Calculated properties

We ran DFT-LDA on MgHgF₄ in Cmmm and found that its formation energy per atom is -2.52 eV/atom.
We ran PBE+D3(BJ) on NbBiI in P3m1 and found that its formation energy per atom is -0.11 eV/atom.
When MnFeO3 in R3c is calculated with GGA-PBEsol, the formation energy per atom is -1.45 eV/atom.
We ran r²SCAN on Sr₂SnTiO₆ in Pmm2 and found that its formation energy per atom is -2.98 eV/atom.
When Fe₂Co₄TlGa in R3̄m is calculated with GGA-PBEsol (remark: doubtful: it includes the strain energy of another functional's geometry), the formation energy per atom is 0.07 eV/atom.
When Ga₄PAsSb₂ in Ama2 is calculated with r²SCAN (remark: doubtful: it includes the strain energy of another functional's geometry), the formation energy per atom is -0.31 eV/atom.
We ran DFT-LDA on TaNb₂C₃ in Immm and found that its formation energy per atom is -0.65 eV/atom.
When HoFe₄Al₈ in I4/mmm is calculated with GGA-PBE, the formation energy per atom is -0.43 eV/atom.
We ran PBE+D3(BJ) on Zn₃N₂O₈ in P2₁/c (remark: doubtful: it includes the strain energy of another functional's geometry) and found that its formation energy per atom is -0.54 eV/atom.
When NiCdZnO₃ in Imm2 is calculated with GGA-PBEsol, the formation energy per atom is -0.99 eV/atom.
We ran MACE-MPA-0 (machine-learned potential) on HfSn₃O₈ in Pmmm and found that its formation energy per atom is -2.29 eV/atom.
We ran GGA-PBE on La2SnN2S2 in P-6m2 and found that its formation energy per atom is -0.78 eV/atom.
When Nb3Mo3Co7 in R3m is calculated with GGA-PBE, the formation energy per atom is -0.14 eV/atom.
We ran LAK on AuAlO2 in P3m1 (remark: doubtful: it includes the strain energy of another functional's geometry) and found that its formation energy per atom is -1.58 eV/atom.
When BiGaAl₂Sb₄ in P4̄m2 is calculated with r²SCAN, the formation energy per atom is -0.07 eV/atom.
When TiMo2SnTe8 in C2/m is calculated with SevenNet-0 (machine-learned potential), the formation energy per atom is -0.36 eV/atom.
When Mn₂Fe₃PtNi₄ in P4mm is calculated with GGA-PBE, the formation energy per atom is -0.05 eV/atom.
When Hf₅TaN₆ in P2/m is calculated with GGA-PBEsol, the formation energy per atom is -1.84 eV/atom.
When Ru2CoRh in Pmm2 is calculated with GGA-PBEsol (remark: not the ground state), the formation energy per atom is 0.07 eV/atom.
We ran PET-OMAD-S (machine-learned potential) on Mg₃ZnS₂Se₂ in I4/mmm and found that its formation energy per atom is -1.13 eV/atom.
We ran GGA-PBEsol on MnZnAl₄Te₈ in C2 and found that its formation energy per atom is -0.33 eV/atom.
We ran MACE-MPA-0 (machine-learned potential) on Ag₂AuSn in Pm and found that its formation energy per atom is -0.06 eV/atom.
When Cu₆S₅Se in P3m1 is calculated with GGA-PBEsol, the formation energy per atom is -0.19 eV/atom.
We ran SevenNet-l3i5 (machine-learned potential) on D019 Ti₃Ga in P6₃/mmc and found that its formation energy per atom is -0.36 eV/atom.
When Sn₂Se₃S in Cm is calculated with DFT-LDA, the formation energy per atom is -0.42 eV/atom.
When Ca₄Cr₆CoO₁₆ in I4̄m2 is calculated with PBE+U, the formation energy per atom is -2.14 eV/atom.
We ran GGA-PBEsol on KSrZrNbO₆ in F4̄3m and found that its formation energy per atom is -3.01 eV/atom.
When Cs₄Si₃Te₃ in Fmm2 is calculated with r²SCAN, the formation energy per atom is -0.48 eV/atom.
We ran GGA-PBEsol on Ta₃NbN₄O₄ in Cm and found that its formation energy per atom is -1.96 eV/atom.
We ran r²SCAN on Li₃Fe₃PtO₈ in R3̄m (remark: not the ground state) and found that its formation energy per atom is -1.64 eV/atom.
We ran MACE-MPA-0+D3(BJ) (machine-learned potential) on Sn4S7Se in R3m and found that its formation energy per atom is -0.54 eV/atom.
We ran MACE-MPA-0 (machine-learned potential) on CsRbPtI₆ in F4̄3m and found that its formation energy per atom is -0.98 eV/atom.